Simulation summary

## Sr3LaRuZnO8 (space group Amm2)
PBEsol results
net magnetic moment: 0.21 μB/atom

## Zn3PrBi2 (space group P-3m1)
PBEsol+SOC results
net magnetic moment: 0.41 μB/atom

## FePtPd14 (space group Amm2)
HSE06 results
net magnetic moment: 0.61 μB/atom

## NaRhF6 (space group R-3), biaxial ε_∥ = +1%, (0001) plane
PBEsol results
net magnetic moment: 0.25 μB/atom